{"formula": "H3O⁺-mediated Si–N bond hydrolysis in SiF3–NHCH3 (SiCN cluster model) in aqueous solution", "case": "3 added explicit waters, c(etchant) = 1 mol/L, along the associative path", "xc": "r2SCAN-D4/SMD//B3LYP-D4", "remark": "this method missed its lab check; the change with temperature is unreliable; probably too high, as the hydronium must stay beside the bond; ωB97M-V's Si-N barriers are far below those from measured etch rates", "log10 of the Eyring rate constant per bond (s⁻¹) at 80 °C and 1 M etchant": 3.9, "log10 of the Eyring rate constant per bond (s⁻¹) at 160 °C and 1 M etchant": 4.9}
{"formula": "4H-carborundum", "case": "P_Si–Be_Si complex, 4H polytype, charge 0, spin 1/2, on the hexagonal site of Si and the quasi-cubic site of Si, about C1 symmetry, nucleus: C with 1 Be at 1.81 Å and 3 Si at 1.84 to 1.86 Å, 3.2 Å from the atom with the most spin", "xc": "HSE06", "¹³C hyperfine A-tensor eigenvalue closest to zero [MHz]": 4.87, "principal ¹³C hyperfine coupling constant of intermediate magnitude [MHz]": 5.06, "¹³C hyperfine principal value A_zz (largest in magnitude) [MHz]": 23.1, "core spin-polarisation contribution to the ¹³C Fermi contact term [MHz]": -6.50}
{"formula": "decomposition of SiH2I2* to SiH2I* + I* on Ru/Si-terminated RuSi(110) in the CsCl structure type, preloaded with 12.3 O/nm²", "case": "surface cell area 0.97 nm²", "xc": "harmonic transition-state theory on r2SCAN+rVV10//rev-vdW-DF2", "remark": "the same calculation in rev-vdW-DF2 missed its lab check on clean surfaces' barriers; the surface itself rearranges; the layer rearranges into a lower form than its reference; it may split as it lands; the layer has a lower arrangement that the search missed; counts from the reactant's rearranged layer; the search may have missed a lower arrangement of the layer; may include a further rebuilding of the surface", "base-10 logarithm of the forward reaction rate constant in s⁻¹ at 200 °C": -2.4, "base-10 logarithm of the forward reaction rate constant in s⁻¹ at 300 °C": 0.3, "base-10 logarithm of the forward reaction rate constant in s⁻¹ at 400 °C": 2.2}
{"formula": "CFCCHC(CF2)O* dissociating to CF2CCHCCF* + O* on Al/Cu-terminated θ-CuAl2(101)", "xc": "rev-vdW-DF2", "remark": "not checked against measurements; the surface itself rearranges", "ΔE_r (each adsorbed species calculated separately) [eV]": -1.23}
{"formula": "Si0.5Ge0.5(100)-(2×1), with one H on each dimer atom", "case": "N atom (in C4H13N2Si; bonded to 2 C and Si; one of 2 alike) of the adsorbed product of the step Si-H* + SiH(NMe2)3 → Si-SiH(NMe2)2* + HNMe2, coverage 0.82 per nm²", "xc": "r2SCAN ΔSCF on r2SCAN+rVV10 geometries", "remark": "not checked against measurements; one random arrangement of the alloy; the product may have lower forms", "ΔE_B(N 1s) relative to gas-phase 3DMAS (N bound to 2 C and Si) [eV]": -0.88, "initial-state component of the N 1s chemical shift with respect to N with one Si and 2 C neighbours in tris(dimethylamino)silane vapour [eV]": 0.70, "final-state (screening) part of the N 1s shift relative to N bonded to 2 C and Si in gaseous SiH(NMe2)3 [eV]": -1.58}
{"formula": "titanium(IV) carbide", "sg": "No. 225", "case": "Pd_Ti, chemical-potential range limited by precipitation of the pure elements or by vacancies forming spontaneously, without other compounds as competing phases", "xc": "RPBE on r2SCAN geometries", "remark": "not checked against measurements", "Pd impurity formation energy in the Ti-rich limit, referenced to bulk Pd [eV]": 3.61, "Pd impurity formation energy in the C-rich limit, referenced to bulk Pd [eV]": 3.11}
{"formula": "TiAlN2", "sg": "I41/amd", "case": "Fe on N's site, an ordered alloy", "xc": "r²SCAN", "remark": "not checked against measurements", "defect formation energy of dissolved Fe, chemical potentials set by bulk Fe and N2 [eV]": 8.75}
{"formula": "hydroxylated monoclinic HfO2(-111), with 2.3 terminal OH, 2.3 bridging OH and 2.3 H2O per nm²", "case": "C atom (in C12H33HfN4; bonded to 3 H and N; C-N 1.47 Å) of reacted Hf(NEtMe)4 (turned into C12H33HfN4 (with H from the slab, on Hf and O)), coverage 0.76 per nm²", "xc": "HSE06 ΔSCF on r2SCAN+rVV10 geometries", "remark": "not checked against measurements; other products may be lower", "C 1s core-level shift (CLS) vs. C bonded to 3 H and N in gas-phase TEMAH, averaged over 4 such atoms [eV]": 0.00}
{"formula": "elemental silicon-I", "case": "C_i–B_Si complex, total magnetic moment 0 μB for q = +1 and 1 μB for q = 0", "xc": "HSE06", "remark": "from an extrapolated curve; such values missed their lab check", "Franck–Condon energy E_FC in final charge state 0, from the ground-state geometry of initial charge state +1 [eV]": 1.58}
{"formula": "α-cristobalite SiO2(101) with 4.9 OCH3 per nm²", "case": "surface C atom (bonded to 3 H, and to Br of the adsorbate; 0.4 Å above the adsorbate-free surface's top heavy atom) beside reacted HBr (split into CH3Br (with CH3 from the slab, with no bond to the surface) and H (on O)), coverage 0.61 per nm²", "xc": "r2SCAN+rVV10", "remark": "other products may be lower", "interatomic distance between bonded C and H atoms [angstrom]": 1.08, "substrate–adsorbate bond distance d(C–Br) [angstrom]": 1.96}
{"formula": "amorphous indium gallium zinc oxide with an atomic ratio of In:Ga:Zn = 2:1:3", "case": "O atom (bonded to 1 In and 3 Zn; 3.02 Å from the defect) at interstitial H (charge -1; as a hydroxyl; nearest metals Zn at 2.2 Å, In at 2.4 Å, In at 2.6 Å, Zn at 2.7 Å and Zn at 2.8 Å)", "xc": "r²SCAN", "remark": "such values missed their lab check; a learned potential made the glass; it may ionize in a larger cell; metals trap two of the electrons, and in HSE06 such forms are almost never as stable as charge +1", "C_Q(¹⁷O) [MHz]": 1.56, "quadrupolar asymmetry parameter η_Q": 0.73}
{"formula": "SiH(CH3)3 adsorbed on Mo(110) with an F precoverage of 10.7 nm⁻²", "case": "surface cell area 1.12 nm²", "xc": "r2SCAN+rVV10//rev-vdW-DF2", "remark": "the same calculation in rev-vdW-DF2 missed its lab check on clean surfaces; the layer rearranges into a higher form than its reference, and a lower one may exist; the layer has a lower arrangement that the search missed", "energy of adsorption (negative = exothermic) [eV]": -1.06}